bilayer of GaSe-type In2SeTe (Se-In-In-Te from the bottom) in AbbA BaaB stacking, sites lettered from the bottom, anions in capitals
functional: rev-vdW-DF2
remark: not checked against measurements; sensitive to the choice of valence shells
vertical distance between the nearest atomic planes of adjacent layers: 3.185 Å

the reaction Al(CH3)2Cl* → Al(CH3)Cl* + CH3* on Al-terminated θ-CuAl2(001) precovered with 2.2 dmap per nm², 1.83 nm² cell, dmap: 1-dimethylamino-2-propoxide
functional: rev-vdW-DF2
remark: this method missed its lab check on clean surfaces' barriers; the surface itself rearranges; the layer rearranges into a higher form than its reference, and a lower one may exist; getting through the layer probably has a higher barrier
forward activation barrier from the adsorbed reactant: 0.74 eV
Ea,app (from the gas-phase reactant): -0.59 eV

third saddle point on the path by which the OH⁻ anion cleaves the Si–N bond of the silicon nitride model compound Si(NH2)2(OH)-NHSiH3 in water, 4 further explicit waters, etchant at 1 mol/L, associative path; at this point: H transfer
functional: B3LYP-D4/C-PCM
Si(central)–N(leaving) bond length: 1.935 Å
magnitude of the imaginary frequency ν‡: 923 cm-1

amorphous SiO2 slab bearing 4.1 OH per square nanometer of surface, band of the Si-O stretch of OH bonded to Si (mixed with the motion of the slab's own bonds; the lower in wavenumber of 2 such; one mode per cell) at the reacting site before the step O-H* + (O)2Hf(C5H5)(NMe2)* → (O)3Hf(C5H5)* + HNMe2 (earlier: HfCp(NMe2)3 binds at O-H and loses NMe2 as HNMe2, then the grafted group loses NMe2 as HNMe2 to another O-H), 1.5 nm² cell
functional: DFT (PBEsol)
remark: one small patch, and a learned potential made the glass
mean bond distance of the stretching bonds: 1.636 Å

planar-constrained hexagonal h-GaN with 4.17% of the cations replaced by Be and 4.17% by Zr, stress-free, one quasi-random Ga44Be2Zr2N48 cell
functional: r2SCAN+rVV10
effective number of nearest neighbors of Ga: 3.5
mean bond length at Ga sites: 1.935 Å
effective number of nearest neighbors of Be: 3.0
mean bond length at Be sites: 1.747 Å
effective number of nearest neighbors of Zr: 4.2
mean bond length at Zr sites: 2.073 Å

one Cs atom on free-standing single-layer h-BN with an SW (55-77) defect, where it lands from above
functional: r2SCAN+rVV10
remark: this method missed its lab check; the atom heals the defect
Δz from the sheet mid-plane (positive upward): 3.41 Å

platinum dialuminide (space group No. 225), vacancy-mediated In diffusion, on Al's site, paired with a vacancy of Al
functional: r2SCAN meta-GGA
QTAIM (Bader) net atomic charge of In at the saddle point: 0.63 e
In magnetic moment at the saddle point: 0 Bohr magnetons
relaxation volume ΔV_rel at the transition state: 3.4 Å3
nearest indium-platinum distance at the transition state: 2.65 Å
nearest indium-aluminum distance at the transition state: 2.98 Å

NH2/H-terminated Si(100)-(2×1) (one of each per dimer, all NH2 on the same side of the dimer row), C atom (in C2H6In; bonded to 3 H and In; one of 2 alike) of the adsorbed product of the step N-H* + InMe3 → N-InMe2* + CH4, coverage 0.85 per nm²
functional: HSE06 ΔSCF on r2SCAN+rVV10 geometries
remark: its lab check passed, but had no case like this; the product may have lower forms
C 1s binding energy (referenced to the vacuum level of the adsorbate-free surface, calibrated to one measured line): 287.99 eV

Pca2₁ HfO2 with 6.25% Lu on cation sites, compensated by vacancies on 1.56% of O sites, (111) film at 0% biaxial strain, one quasi-random Hf30Lu2O63 cell
functional: r2SCAN meta-GGA
remark: not checked against measurements
⟨ε^S⟩, static relative permittivity: 21.4
low-frequency dielectric constant along the growth direction at constant strain: 21.1
average ion-clamped dielectric constant ε∞: 4.65
static relative permittivity εr along the long axis a at constant strain: 19.0
ε22^S (static): 23.0
κ along the polar axis c (static, fixed strain): 22.3

ordered Hf0.5Zr0.5O2 (space group No. 7), N-on-O substitution, on the O site with 2 Hf + 1 Zr neighbours at a mean 2.11 Å, net spin 0 μB at charge +1 and 1 μB at charge 0
functional: r2SCAN meta-GGA
remark: a lower electronic state was found; one charge is never the lowest (negative U); one vibration describes it poorly; from an extrapolated curve; such values missed their lab check
Huang–Rhys factor in charge state 0, starting from the geometry of charge state +1: 110

surface obtained by adding 7.1 Cl atoms per nm² to bare W(110), recoil ejection of W from the surface, kick along the outward normal to the W atom, which has 10 W-W and 2 W-Cl bonds to the surface and lies 1.93 Å below the highest atom, 0.85 nm² cell at 0 K, one trajectory after a recoil of 13.18 eV, the departing fragment being the kicked atoms with any ligands that hung on them, less any that have broken away
functional: r2SCAN molecular dynamics
restoring force on the departing fragment at 157.51 fs: 1.03 eV/Å
restoring force on the departing fragment at 202.17 fs: 1.03 eV/Å
restoring force on the departing fragment at 260.22 fs: 1.24 eV/Å
restoring force on the departing fragment at 367.31 fs: 0.20 eV/Å

zincite (zinc(II) oxide), Te-on-O substitution, charge +1, spin 1/2, about C1 symmetry, nucleus: Te with 4 Zn at 2.51 to 2.64 Å, part of the defect and with the most spin
functional: PBEsol on HSE06 geometries
remark: the isotropic part lacks core polarization; in a test radical the isotropic part was over 25% off the all-electron value
Fermi contact hyperfine coupling of ¹²⁵Te: 168 MHz
anisotropic ¹²⁵Te hyperfine constant b (A∥ = a + 2b): -589 MHz

bare (111)-oriented iridium surface, ordered monolayer of the phosphonic acid C12H27O3P (R-PO(OH)2 → RPO3* + H2, R = dodecyl), 3.93 molecules per nm², 1 per cell
functional: rev-vdW-DF2
number of gauche defects in the tails: 0 per cell
number of adsorbate–surface bonds averaged over the molecules: 3 per molecule
bond length ⟨r(O_mol–Ir_surf)⟩: 2.07 Å

surface reaction MoCl5_ad → MoCl4_ad + Cl_ad on Si-terminated Mo3Si(110) in the presence of 17.7 coadsorbed Mo per nm², 1.35 nm² cell
functional: harmonic transition-state theory on RPBE//rev-vdW-DF2
remark: may be too fast, as any rise to the separated fragments isn't counted; a reactant or product has no intact minimum; further bonds break past the saddle
log10 of the probability of reaction per surface impingement from the gas at 300 °C: 0.0

a free-standing (010) film of 6 cation layers cut from monoclinic (P21/c) ZrO2, with 1 × (3 O replaced by 2 N) on each face per 27 Å² cell
functional: one-shot HSE06 on r2SCAN+rVV10 orbitals and geometries
remark: not checked against measurements
specific surface energy (mean of both faces, relative to the crystal and free NH3 and H2O at 0 K): 4.55 J m⁻²
energy measured from bulk monoclinic (P21/c) and reservoirs of free NH3 and H2O at 0 K: 1267.7 meV per cation
total energy change from the clean film per replacement of 3 O by 2 N, with NH3 uptake and H2O release (exothermic if negative): 5.440 eV
ΔIP vs. bare film (bulk VBM reference, mean of both surfaces): -1.95 eV

bare (111)-oriented nickel surface, ordered monolayer of the thiol C11H24S (R-SH → RS* + ½ H2, R = undecyl), 3.85 molecules per nm², 1 per cell
functional: optB88-vdW on rev-vdW-DF2 geometries
remark: not checked against measurements; uncertain by about 0.2 μB
m_spin(coated FM slab) − m_spin(uncoated FM slab): -0.4 μB per molecule

3C-silicon carbide, Mg-on-Si substitution, 3C polytype, charge -1, spin 1/2, about C3v symmetry, nucleus: Mg with 4 C at 2.06 to 2.20 Å, part of the defect, 2.2 Å from the atom with the most spin
functional: HSE06 hybrid DFT
remark: the isotropic part lacks core polarization
A_iso(²⁵Mg): 6.66 MHz
b(²⁵Mg) = (A∥ − a)/2: -3.30 MHz

rutile SnO2 (space group P42/mnm), F on O's site next to Zn on Sn's site, in its lowest form at each charge
functional: HSE06 hybrid DFT
remark: not checked against measurements
lowest principal elastic dipole moment at charge -1 and EF = Ev (positive sign: defect expands the lattice): 0.2 eV
intermediate principal component of the defect elastic dipole in charge state -1, Fermi energy at the valence-band maximum, positive for a defect that expands the host: 1.5 eV
P1 in the -1 charge state for EF = Ev (elastic dipole principal values ordered P1 ≥ P2 ≥ P3, positive for dilatation of the crystal): 5.6 eV

gaseous ZnS, name: zinc monosulfide
functional: binary-encounter-Bethe (BEB) theory on G0W0 levels//ωB97X-D3(BJ)
remark: not checked against measurements
total electron-impact ionization cross section Q_ion(70 eV): 8.25 Å²
total electron-impact ionization cross section Q_ion(100 eV): 7.74 Å²
total electron-impact ionization cross section Q_ion(200 eV): 6.09 Å²
total electron-impact ionization cross section Q_ion(500 eV): 3.75 Å²
total electron-impact ionization cross section Q_ion(1000 eV): 2.37 Å²

AlH(Me-amd) adsorbed on Al-terminated Ni2Al3(10-11), Me-amd: N,N'-dimethylacetamidinate
functional: optB88-vdW//rev-vdW-DF2
remark: the same calculation in rev-vdW-DF2 missed its lab check
E_form using solid Al and CH4, NH3 and H2 gases as references: 1.27 eV

beta-gallia (space group No. 12), Ca-on-Ga substitution adjacent to a Be-on-Ga substitution, charge 0, on the Ga site with 4 O at 1.84 to 1.87 Å and the Ga site with 6 O at 1.94 to 2.08 Å, atom: O with 1 O at 1.51 Å, 1 Be at 1.72 Å, 1 Ga at 2.16 Å and 1 Ca at 2.40 Å, 1.7 Å from the defect
functional: r2SCAN meta-GGA
ground-state Bader charge of O: -0.78 e
defect-induced change in the Bader charge on oxygen: 0.52 e

copper interstitial close to the amorphous HfO2/amorphous In3GaZn2O8 interface, 0.5 Å into the amorphous In3GaZn2O8 from interface 2, bonded to 4 O + 1 Zn at charge +3, bonded to 2 O + 1 Zn at charge +1, Fermi level at the VBM of amorphous In3GaZn2O8, against fcc Cu
functional: HISS
remark: one site in one model; includes a wider rearrangement of the stack; not converged with the cell's size; a hybrid's energy for a metal is a doubtful reference; not checked against measurements
E^f (q = +3): -5.33 eV

theta-aluminium oxide, Mg-on-Al substitution adjacent to a Mg-on-Al substitution, in its lowest form at each charge
functional: r2SCAN meta-GGA
remark: the supercell may bias an open shell's anisotropy; not checked against measurements
∂E^f/∂ε_biax, (001) plane, tensile ε > 0, q = +1, EF = VBM: -250 meV/%
dE_f/dε (uniaxial stress ∥ [100], tensile ε > 0, q = +1, EF = E_VBM): -67 meV/%

the gas-phase dissociative ionization e⁻ + SnHEt3 → SnHEt2⁺ + C2H5 + 2 e⁻
functional: CCSD(T)//ωB97X-D3(BJ)
remark: not checked against measurements
thermochemical threshold at 0 K: 9.35 eV

Hf(NEtMe)4 adsorbed on hydroxylated monoclinic HfO2(-111), with 2.3 terminal OH, 2.3 bridging OH and 2.3 H2O per nm², coverage 0.76 per nm², intact
functional: r2SCAN+rVV10
remark: at best metastable, as a reacted form is lower in r2SCAN+rVV10; a bond of the surface opens
shortest N_ads–Hf_surf bond distance: 2.48 Å
shortest Hf_ads–O_surf bond distance: 2.37 Å
largest change in Hf–N bond distance upon adsorption: 0.242 Å
largest change in C–N bond distance upon adsorption: 0.051 Å

HfSiO4 (space group I41/amd), B on Si's site next to Si on Hf's site, in its lowest form at each charge
functional: DD-r2SCAN
remark: not checked against measurements
lowest principal elastic dipole moment at charge -1 and EF = Ev (positive sign: defect expands the lattice): -30.5 eV
intermediate principal component of the defect elastic dipole in charge state -1, Fermi energy at the valence-band maximum, positive for a defect that expands the host: -22.6 eV
P1 in the -1 charge state for EF = Ev (elastic dipole principal values ordered P1 ≥ P2 ≥ P3, positive for dilatation of the crystal): -9.1 eV

bond-breaking step that turns adsorbed C2H5 into adsorbed C2H4 plus hydrogen adatom on Hf/N-terminated HfN(100)
functional: RPBE//rev-vdW-DF2
forward activation barrier from the adsorbed reactant: 1.19 eV

wurtzite gallium(III) nitride, native N interstitial adjacent to a Sc-on-Ga substitution, net spin 2 μB at charge +1 and 1 μB at charge 0
functional: DD-r2SCAN
remark: such values missed their lab check
vertical transition energy for radiative electron capture, initial charge state +1: 0.74 eV
vertical defect-to-conduction-band transition energy, initial charge 0: 3.06 eV
photon energy of vertical emission on hole capture at charge 0, if radiative: 0.63 eV
E_opt (vertical), hole photoionization to the valence band from charge +1: 2.95 eV

the reaction W(cyclo[CCHCHCHCHCH])* → W* + cyclo[CCHCHCHCHCH]* on Si-terminated tetragonal WSi2(112) precovered with 14.5 Si per nm², 1.24 nm² cell
functional: harmonic transition-state theory on optB88-vdW//rev-vdW-DF2
remark: the same calculation in rev-vdW-DF2 missed its lab check on clean surfaces' barriers; the surface itself rearranges; the layer rearranges into a higher form than its reference, and a lower one may exist; the search may have missed a lower arrangement of the layer
log10(kf/s⁻¹) at 200 °C: 5.3
log10(kf/s⁻¹) at 300 °C: 6.8
log10(kf/s⁻¹) at 400 °C: 7.9

zinc-blende CdTe (space group F-43m), N on Te's site
functional: r2SCAN+rVV10 with HSE06 band edges + a hydrogenic model with r2SCAN's band mass
remark: spin-orbit coupling matters here, and is left out; this method missed its lab check
(0/-1) acceptor level above the valence band: 0.07 eV
(0/-1) acceptor level below the conduction band: 1.50 eV
experimental value: CdTe (F-43m): defect level above the valence band 57 meV (for N, acceptor, Te site, hole concentration 2.75e17 cm-3, C-V and photoluminescence), defect level above the valence band 56 meV (for N, acceptor, Te site, photoluminescence)

HfO2 (polar orthorhombic, No. 29) doped with Al and Mo on 12.5% and 6.25% of the cation sites respectively, stress-free, one quasi-random Hf26Al4Mo2O64 cell
functional: r2SCAN+rVV10
density: 9.452 g cm⁻³
effective polar optical phonon frequency: 291 cm-1

disilicon dinitride oxide (space group No. 36), O monovacancy adjacent to a C-on-N substitution, in its lowest form at each charge
functional: HSE06 hybrid DFT
remark: the supercell may bias an open shell's anisotropy; not checked against measurements
(+1/0) charge transition level above the VBM at -1.5% hydrostatic volume change: 1.755 eV
(+1/0) charge transition level above the VBM at +1.5% hydrostatic volume change: 2.118 eV
CTL (+1/0) referenced to the valence band edge, -2% in-plane biaxial strain on (001): 1.509 eV
CTL (+1/0) referenced to the valence band edge, +2% in-plane biaxial strain on (001): 2.541 eV
(+1/0) charge transition level above the VBM at -1% strain under uniaxial stress along [100]: 1.838 eV
(+1/0) charge transition level above the VBM at +1% strain under uniaxial stress along [100]: 2.027 eV